Formula	System	Theory	Remark	Result
a-InGaZnO4	Zn atom (bonded to 4 O; 2.95 Å from the defect) at an O vacancy holding one H (charge +1; as H on metal; the missing O was bonded to 1 In, 1 Ga and 1 Zn; nearest metals Ga at 1.8 Å, Zn at 2.1 Å, In at 2.4 Å, Zn at 3.0 Å and Ga at 3.5 Å)	HSE06 on r2SCAN geometries	such values missed their lab check; a learned potential made the glass; includes a lasting rearrangement of the glass	quadrupole coupling C_Q of ⁶⁷Zn 17.9 MHz
dried amorphous SiO2, with strained, exposed Si and 1.4 free OH per nm²	C atom (in CH3; bonded to 3 H, and to Si of the surface) of reacted HfCp2Me2 (split into C11H13Hf (on O) and CH3 (on Si)), coverage 0.69 per nm²	PBEsol ΔSCF on r2SCAN+rVV10 geometries	its lab check passed, but had no case like this; one small patch, and a learned potential made the glass; the surface is metastable, as it has a lower form; other products may be lower	core-level C 1s binding energy (from the vacuum level of the adsorbate-free surface, calibrated to one measured line) 290.03 eV
Si	Re at a substitutional site (Re_Si)	DD-RSH-CAM	-	lowest stable charge -1 e
Ru(0001), with a quarter layer of O in hcp hollows (2×2)	I atom (bonded to 3 Ru of the surface) of reacted SiH2I2 (split into HISi (on O and Ru), H (on Ru) and I (on Ru)), coverage 0.99 per nm²	r2SCAN ΔSCF on r2SCAN+rVV10 geometries	not checked against measurements; other products may be lower	core-level I 3d5/2 binding-energy shift (relative to I bonded to Si in gaseous SiH2I2, after adding the adsorbate-free surface's work function) -1.76 eV; initial-state part of the I 3d5/2 shift (relative to I bonded to Si in gaseous SiH2I2, after adding the adsorbate-free surface's work function) 1.32 eV; final-state (screening) part of the I 3d5/2 shift (relative to I bonded to Si in gaseous SiH2I2, after adding the adsorbate-free surface's work function) -3.08 eV